1. InGaZnO4 quenched into the amorphous state at 3 K ps⁻¹, O atom (bonded to 1 In, 1 Ga and 1 Zn; to 1 In, 1 Ga and 2 Zn without the defect; 3.78 Å from the defect) at interstitial H (charge +1; as a hydroxyl; nearest metals Zn at 2.4 Å, Zn at 2.5 Å, In at 2.7 Å, Ga at 2.7 Å and Zn at 2.8 Å): r²SCAN (remark: not checked against measurements; a learned potential made the glass; includes a lasting rearrangement of the glass; without the cell's charged background, about 0.2 eV higher per unit of positive charge; with the core hole its sign may differ) O 1s BE shift (initial state only) vs. mean O BE of the defect-free film -0.69 eV, O 1s binding energy shift without final-state effects, relative to the same atom in the absence of the defect -0.61 eV